triclinic Zr₂Ta₃Nb₃O₁₂ (space group No. 1) / AM05 (remark: doubtful: it includes the strain energy of another functional's geometry) / E_mix (ref. ZrNb₃O₆ and ZrTa₃O₆, both R-3) -3.878 meV atom⁻¹
triclinic LaIn₂AuO₆ (space group No. 2) / GGA-PBEsol (remark: doubtful) / electron effective mass 1.50 m_0
tetragonal MgAg₂SiS₄ (space group No. 111) / PET-OMat-S (machine-learned potential) / bulk modulus 58 GPa
tetragonal CsLiTe (space group No. 129) / PBEsol+D3(BJ) / volume per atom 31.6 A^3/atom
Gd3ScO (space group Pm-3m), -1.2% biaxial strain in the (001) plane / r²SCAN (remark: not the ground state) / volume per atom 24.1 A^3/atom
cubic Ba₃SnTe₄ (space group No. 221) / LDA / θ_D^el 177.2 K
Ca2Co3Au (space group R-3m), +2% biaxial strain in the (10-10) plane, other dimensions held / HISS / net magnetization 0.84 μB/atom
orthorhombic BaCu₂O₃ (space group No. 65) / MACE-MPA-0 (machine-learned potential) / bulk modulus 84 GPa
trigonal RbCu₃SSe (space group No. 156) / PET-OMAD-S (machine-learned potential) (remark: without LO-TO splitting) / ω_max(Γ) 410 1/cm
tetragonal AgLi₂PS₄ (space group No. 121) / optB86b-vdW / theoretical E_gap 2.05 eV
monoclinic Sc₆AlGaSi₄ (space group No. 12), -0.8% biaxial strain in the (001) plane / r²SCAN (remark: without LO-TO splitting) / ω_max(Γ) 398 1/cm
monoclinic InAlB₂N₄ (space group No. 6), -0.75% uniaxial strain along [001] / r²SCAN / volume per atom 9.0 A^3/atom